Simulation summary

[r2SCAN] Ba2Mg2SnSi (barium magnesium tin silicide) (#99): Ba 5d projected DOS at the Fermi level (states/eV per Ba atom) = 0.086, Sn 5s projected DOS at the Fermi level (states/eV per Sn atom) = 0.001, Sn 5p projected DOS at the Fermi level (states/eV per Sn atom) = 0.18, Si 3p projected DOS at the Fermi level (states/eV per Si atom) = 0.13
[r2SCAN] MnNiPtAl (I-4m2): Mn 3d projected DOS at the Fermi level (states/eV per Mn atom) = 0.23, Ni 3d projected DOS at the Fermi level (states/eV per Ni atom) = 0.30, Pt 5d projected DOS at the Fermi level (states/eV per Pt atom) = 0.17, Al 3p projected DOS at the Fermi level (states/eV per Al atom) = 0.29
[r2SCAN] Zr5Pb3S (zirconium lead sulfide) (#193): Zr 4d projected DOS at the Fermi level (states/eV per Zr atom) = 0.69, Pb 6s projected DOS at the Fermi level (states/eV per Pb atom) = 0.005, Pb 6p projected DOS at the Fermi level (states/eV per Pb atom) = 0.063, S 3p projected DOS at the Fermi level (states/eV per S atom) = 0.062
[r2SCAN] intermetallic Ba2Ni4Ga3Sn (#115): Ba 5d projected DOS at the Fermi level (states/eV per Ba atom) = 0.42, Ni 3d projected DOS at the Fermi level (states/eV per Ni atom) = 0.65, Ga 4s projected DOS at the Fermi level (states/eV per Ga atom) = 0.063, Ga 4p projected DOS at the Fermi level (states/eV per Ga atom) = 0.47, Sn 5s projected DOS at the Fermi level (states/eV per Sn atom) = 0.031, Sn 5p projected DOS at the Fermi level (states/eV per Sn atom) = 0.60
[r2SCAN] intermetallic Y3Pd3Cu2 (#63): Y 4d projected DOS at the Fermi level (states/eV per Y atom) = 0.82, Pd 4d projected DOS at the Fermi level (states/eV per Pd atom) = 0.11, Cu 3d projected DOS at the Fermi level (states/eV per Cu atom) = 0.067
[r2SCAN] intermetallic ScCo4Zn8 (#139): Sc 3d projected DOS at the Fermi level (states/eV per Sc atom) = 1.12, Co 3d projected DOS at the Fermi level (states/eV per Co atom) = 0.50, Zn 3d projected DOS at the Fermi level (states/eV per Zn atom) = 0.010
[r2SCAN] HfTaN (hafnium tantalum nitride) (#156): Hf 5d projected DOS at the Fermi level (states/eV per Hf atom) = 0.25, Ta 5d projected DOS at the Fermi level (states/eV per Ta atom) = 0.29, N 2p projected DOS at the Fermi level (states/eV per N atom) = 0.044
[r2SCAN] intermetallic Rh2Sn (#62): Rh 4d projected DOS at the Fermi level (states/eV per Rh atom) = 0.73, Sn 5s projected DOS at the Fermi level (states/eV per Sn atom) = 0.034, Sn 5p projected DOS at the Fermi level (states/eV per Sn atom) = 0.10
[r2SCAN+U] CsCrPuO6 (Imma): Cr 3d projected DOS at the Fermi level (states/eV per Cr atom) = 0.28, Pu 6d projected DOS at the Fermi level (states/eV per Pu atom) = 0.003, Pu 5f projected DOS at the Fermi level (states/eV per Pu atom) = 0.039, O 2p projected DOS at the Fermi level (states/eV per O atom) = 0.054
[r2SCAN] Sc3Zr3RhTe2 (scandium zirconium rhodium telluride) (#189): Sc 3d projected DOS at the Fermi level (states/eV per Sc atom) = 1.06, Zr 4d projected DOS at the Fermi level (states/eV per Zr atom) = 0.89, Rh 4d projected DOS at the Fermi level (states/eV per Rh atom) = 0.44, Te 5s projected DOS at the Fermi level (states/eV per Te atom) = 0.011, Te 5p projected DOS at the Fermi level (states/eV per Te atom) = 0.044
[r2SCAN] BaPtSi (barium platinum silicide) (#14): Ba 5d projected DOS at the Fermi level (states/eV per Ba atom) = 0.35, Pt 5d projected DOS at the Fermi level (states/eV per Pt atom) = 0.20, Si 3p projected DOS at the Fermi level (states/eV per Si atom) = 0.41
[r2SCAN+U] Rb2Ni3RhF12 (R-3m): Ni 3d projected DOS at the Fermi level (states/eV per Ni atom) = 0.24, Rh 4d projected DOS at the Fermi level (states/eV per Rh atom) = 4.54, F 2p projected DOS at the Fermi level (states/eV per F atom) = 0.23